Computed values

Within GGA-PBEsol, Ga₃Co₂Ni (P4/mmm) is found to have a C33 of 208.2 GPa, a C44 of 111.6 GPa, a Poisson's ratio (Voigt–Reuss–Hill average) of 0.347, an aggregate compressional wave velocity VP of 5.504 km/s, a transverse elastic wave velocity in the polycrystal of 2.662 km/s and a θD^el of 393.5 K.

Within GGA-PBEsol, BaRh2GaAs (I4mm) is found to have a C33 of 68.23 GPa, a C44 of 49.92 GPa, a Poisson's ratio (Voigt–Reuss–Hill average) of 0.243, an aggregate compressional wave velocity VP of 4.065 km/s, a transverse elastic wave velocity in the polycrystal of 2.368 km/s and a θD^el of 286.0 K.

AuNb₈ (I4/mmm) was studied in GGA-PBEsol, where its C33 equals 273.1 GPa, its C44 equals 53.15 GPa, its Poisson's ratio (Voigt–Reuss–Hill average) equals 0.371, its aggregate compressional wave velocity VP equals 5.129 km/s, its transverse elastic wave velocity in the polycrystal equals 2.319 km/s and its θD^el equals 300.1 K.

VScB₄ (P6/mmm) was studied in LDA, where its C33 equals 462.4 GPa, its C44 equals 259.1 GPa, its Poisson's ratio (Voigt–Reuss–Hill average) equals 0.125, its aggregate compressional wave velocity VP equals 11.45 km/s, its transverse elastic wave velocity in the polycrystal equals 7.493 km/s and its θD^el equals 1202 K.

Within GGA-PBEsol, ordered Hf₀.₅Ti₀.₅Cu₂In (P4/mmm) is found to have a C33 of 170.6 GPa, a C44 of 88.41 GPa, a Poisson's ratio (Voigt–Reuss–Hill average) of 0.325, an aggregate compressional wave velocity VP of 4.651 km/s, a transverse elastic wave velocity in the polycrystal of 2.369 km/s and a θD^el of 319.1 K.

Within GGA-PBEsol, Cu₂PdHf₂ (I4/mmm) is found to have a C33 of 182.1 GPa, a C44 of 52.31 GPa and a Poisson's ratio (Voigt–Reuss–Hill average) of 0.420.

Within GGA-PBEsol, Ta₃Ti₃C₄Si₂ (P3m1) is found to have a C33 of 353.1 GPa, a C44 of 183.6 GPa, a Poisson's ratio (Voigt–Reuss–Hill average) of 0.243, an aggregate compressional wave velocity VP of 6.780 km/s, a transverse elastic wave velocity in the polycrystal of 3.949 km/s and a θD^el of 566.1 K.

ZrCo3Al2 (P4/mmm) was studied in GGA-PBEsol, where its C33 equals 281.2 GPa, its C44 equals 79.31 GPa, its Poisson's ratio (Voigt–Reuss–Hill average) equals 0.300, its aggregate compressional wave velocity VP equals 6.416 km/s, its transverse elastic wave velocity in the polycrystal equals 3.432 km/s and its θD^el equals 490.0 K.

Within rev-vdW-DF2, Al₂Rh₃La (P6/mmm) is found to have a C33 of 244.1 GPa, a C44 of 67.96 GPa, a Poisson's ratio (Voigt–Reuss–Hill average) of 0.277, an aggregate compressional wave velocity VP of 5.478 km/s, a transverse elastic wave velocity in the polycrystal of 3.042 km/s and a θD^el of 387.2 K.

Ru₇Mo (P6̄m2) was studied in GGA-PBEsol, where its C33 equals 669.4 GPa, its C44 equals 182.7 GPa, its Poisson's ratio (Voigt–Reuss–Hill average) equals 0.259, its aggregate compressional wave velocity VP equals 6.945 km/s, its transverse elastic wave velocity in the polycrystal equals 3.962 km/s and its θD^el equals 549.6 K.

Within GGA-PBEsol, In₂V₃TiC₂ (P3m1) is found to have a C33 of 283.4 GPa, a C44 of 111.5 GPa, a Poisson's ratio (Voigt–Reuss–Hill average) of 0.232, an aggregate compressional wave velocity VP of 6.526 km/s, a transverse elastic wave velocity in the polycrystal of 3.854 km/s and a θD^el of 536.2 K.

Ru₂LaGeP (I4mm) was studied in GGA-PBEsol, where its C33 equals 169.2 GPa, its C44 equals 86.66 GPa, its Poisson's ratio (Voigt–Reuss–Hill average) equals 0.245, its aggregate compressional wave velocity VP equals 5.466 km/s, its transverse elastic wave velocity in the polycrystal equals 3.177 km/s and its θD^el equals 405.1 K.